## CaCuGe2O6 (space group C2/c)
r²SCAN results
remark: elastically unstable
theoretical density: 4.79 g/cm³

## MgAg5Au4 (space group P-1)
r²SCAN results
ρλ product along the least favorable axis: 12.0 ×10⁻¹⁶ Ω m²

## PuBr2Cl6 (space group C2/c)
r2SCAN+rVV10 results
magnetization M: 0.44 μ_B/atom

## Ir6In5B2 (space group P-62m)
r²SCAN results
ρλ product along the least favorable axis: 27.8 ×10⁻¹⁶ Ω m²

## BaGeTe2 (space group C2/c)
r2SCAN + SOC results
hole-band spin splitting: 0.00 meV
linear-in-k valence-band spin-splitting parameter: 0.00 eV Å
conduction-band spin splitting Δc: 0.00 meV
spin-splitting coefficient α for conduction electrons: 0.00 eV Å

## HfNiZn2 (space group Cmcm)
r²SCAN results
400–700 nm absorption cross section per volume of a sphere in water in the small-particle limit: 18 μm²/μm³
700–1350 nm absorption cross section per volume of a sphere in water in the small-particle limit: 5.0 μm²/μm³

## YInO3 (space group Pnma)
r²SCAN results
shear modulus μ: 63.5 GPa
E: 169 GPa
Poisson's coefficient ν: 0.33
theoretical density: 6.47 g/cm³
bulk modulus (K): 158 GPa
universal elastic anisotropy index: 0.47

## Sr4InSnN2 (space group Amm2)
r2SCAN+rVV10 results
elastic constant C44: 21.8 GPa
elastic constant C55: 38.1 GPa
elastic constant C66: 27.2 GPa